Computed values

We ran DFT-PBEsol on the band of the symmetric N-H stretch of weakly hydrogen-bonded NH2 bonded to Si (3 modes per cell) at the reacting site before the step N-H* + SiPh(OMe)3 → N-SiPh(OMe)2* + MeOH on β-Si3N4(0001) covered with NH2 (6.0 nm⁻²) and NH (6.0 nm⁻²) (supercell cross-section 1.5 nm²) (remark: not checked against measurements; rough, from few k-points) and found that its infrared intensity (per cell, summed over both in-plane directions) is 760 km/mol.
We ran DFT-PBEsol on the band of the bend of OH bonded to three La (mixed with the bend of OH bonded to two La; the 3rd highest in wavenumber of 3 such; 5 modes per cell) at the reacting site before the step O-H* + MoO2Cl2 → O-MoO2Cl* + HCl on hydroxyl-terminated hexagonal La2O3(0001) with a surface OH density of 10.0 nm⁻² (supercell cross-section 1.2 nm²) (remark: not checked against measurements; one of several forms of this termination; less sure, as it couples to atoms that were held) and found that its infrared intensity (per cell, field normal to the surface) is 15 km/mol.
We ran DFT-PBEsol on the band of the wag of GeH2 bonded to C and Si (mixed with the rock of CH3 bonded to Ge; one mode per cell) at the reacting site after the step GeH3CH3(g) → GeH2CH3* + H* (at the two atoms of one dimer (bare Si and bare Si)) on bare silicon (001) surface with a 2×1 reconstruction (supercell cross-section 2.4 nm²) (remark: not checked against measurements; the product may have lower forms; rough, from few k-points) and found that its infrared intensity (per cell, summed over both in-plane directions) is 35 km/mol.
We ran DFT-PBEsol on the band of the symmetric C-H stretch of CH2 bonded to C and O (the lower in wavenumber of 2 such; one mode per cell) at the reacting site after the step O-HfCl3* + glycol → O-HfCl2(OCH2CH2OH)* + HCl (earlier: HfCl4 binds at O-H and loses Cl as HCl) on α-cristobalite SiO2(101) slab bearing 4.9 single silanols (≡Si-OH) per square nanometer of surface (supercell cross-section 1.6 nm²) (remark: not checked against measurements; another conformer than in r2SCAN+rVV10; the product may have lower forms; rough, from few k-points) and found that its infrared intensity (per cell, summed over both in-plane directions) is 90 km/mol.